DFT results

1. WO2 on Si-terminated tetragonal WSi2(112): rev-vdW-DF2 (remark: the surface itself rearranges) shortest adsorbate-to-substrate W–Si bond distance 2.56 Å, minimum W-W bond length between adsorbate and surface 3.29 Å, shortest adsorbate-to-substrate O–Si bond distance 1.74 Å, W–O bond length in the adsorbate 1.89 Å